First-principles data

Within HSE06, Sc2ZrAg3 (P4/mmm) (remark: doubtful: it includes the strain energy of another functional's geometry) is found to have an E_form of -0.15 eV per atom.

Rb2K2HgP2 (#166) was studied in PBEsol, where its incompressibility equals 17 GPa.